First-principles data

With PBEsol, we obtain for W_4 on TiN(111) whose next N layer is fully replaced by NH (without surface reaction) (remark: the same calculation in r2SCAN+rVV10 missed its lab check; a larger cell may hold a lower, longer shape; rests on an intact structure that is metastable against reacting with the surface; an idealized termination) an energy of the heaped or upright form less the flat-lying form of -4.98 eV. With r2SCAN+rVV10, we obtain for Sn_2 on the (101) surface of α-cristobalite SiO<sub>2</sub> bearing 4.9 F atoms per nm² (without surface reaction) (remark: this method missed its lab check; the flat form isn't level) an energy of the heaped or upright form less the flat-lying form of 0.01 eV.